{"formula": "a-InGaZnO4 at a low density of 5.53 g/cm³", "case": "O atom (neighbours Ga at 1.82 Å (which has 4 O), Zn at 1.98 Å (5 O), In at 2.14 Å (4 O); 2.4 Å from the defect) at an O vacancy (charge 0; the missing O was bonded to 1 In and 2 Ga; nearest metals Ga at 1.6 Å, In at 1.7 Å, Ga at 2.5 Å, Zn at 3.0 Å and Ga at 3.5 Å)", "xc": "r2SCAN with half a core hole", "remark": "such values missed their lab check; a learned potential made the glass", "shift of the onset of the O K-edge absorption (relative to the same atom without the defect) [eV]": 0.05, "shift of the centroid of the O K-edge absorption (relative to the same atom without the defect) [eV]": -0.12}
{"formula": "amorphous In-Ga-Zn oxide (In:Ga:Zn = 10:1:1)", "case": "O atom (of those within 4 Å) whose 1s level changes most at an O vacancy (charge +2)", "xc": "r2SCAN with half a core hole", "remark": "such values missed their lab check; a learned potential made the glass; some sites aren't minima in HSE06; some sites include a lasting rearrangement of the glass", "shift of the onset of the O K-edge absorption (relative to the same atom without the defect, mean over 16 sites) [eV]": -0.20, "shift of the onset of the O K-edge absorption (relative to the same atom without the defect, lowest of 16 sites) [eV]": -1.08, "shift of the onset of the O K-edge absorption (relative to the same atom without the defect, highest of 16 sites) [eV]": 0.28, "scatter (1σ) of the shift of the onset of the O K-edge absorption (over 16 sites) [eV]": 0.40, "shift of the onset of the O K-edge absorption (relative to the same atom without the defect, mean over the 3 sites where it's bonded to 3 In and 1 Zn) [eV]": -0.04, "shift of the onset of the O K-edge absorption (relative to the same atom without the defect, mean over the 6 sites where it's bonded to 4 In) [eV]": -0.16}
{"formula": "In-Ga-Zn oxide (amorphous, 1:3:2 metal atomic ratio)", "case": "O atom (neighbours Ga at 1.92 Å (which has 4 O), Ga at 1.93 Å (4 O), In at 2.14 Å (5 O); 2.51 Å from the defect) at an O vacancy (charge +2; the missing O was bonded to 1 In and 3 Ga; nearest metals Ga at 2.2 Å, In at 2.3 Å, Ga at 2.5 Å, Ga at 2.6 Å and Ga at 3.0 Å)", "xc": "r2SCAN with a full core hole", "remark": "such values missed their lab check; a learned potential made the glass", "shift of the onset of the O K-edge absorption (relative to the same atom without the defect) [eV]": -0.38, "shift of the centroid of the O K-edge absorption (relative to the same atom without the defect) [eV]": 0.10}
{"formula": "amorphous indium-zinc oxide (1:3 In:Zn)", "case": "O atom (neighbours Zn at 1.93 Å (which has 4 O), Zn at 1.98 Å (4 O), Zn at 2.05 Å (4 O), In at 2.22 Å (6 O); 2.14 Å from the defect) at an O vacancy (charge +2; the missing O was bonded to 3 In and 1 Zn; nearest metals Zn at 1.7 Å, In at 2.6 Å, In at 2.7 Å, In at 2.8 Å and Zn at 3.2 Å)", "xc": "r2SCAN with half a core hole", "remark": "such values missed their lab check; a learned potential made the glass; includes a lasting rearrangement of the glass", "shift of the onset of the O K-edge absorption (relative to the same atom without the defect) [eV]": -0.25, "shift of the centroid of the O K-edge absorption (relative to the same atom without the defect) [eV]": 0.22}
{"formula": "In-Ga-Zn oxide (amorphous, 1:2:1 metal atomic ratio)", "case": "O atom (of those within 4 Å) whose 1s level changes most at an O vacancy (charge 0)", "xc": "r2SCAN with a full core hole", "remark": "such values missed their lab check; a learned potential made the glass; some sites include a lasting rearrangement of the glass", "shift of the onset of the O K-edge absorption (relative to the same atom without the defect, mean over 16 sites) [eV]": -0.23, "shift of the onset of the O K-edge absorption (relative to the same atom without the defect, lowest of 16 sites) [eV]": -0.77, "shift of the onset of the O K-edge absorption (relative to the same atom without the defect, highest of 16 sites) [eV]": 0.25, "scatter (1σ) of the shift of the onset of the O K-edge absorption (over 16 sites) [eV]": 0.28, "shift of the onset of the O K-edge absorption (relative to the same atom without the defect, mean over the 4 sites where it's bonded to 2 Ga and 1 Zn) [eV]": -0.13, "shift of the onset of the O K-edge absorption (relative to the same atom without the defect, mean over the 4 sites where it's bonded to 1 In, 1 Ga and 1 Zn) [eV]": -0.43}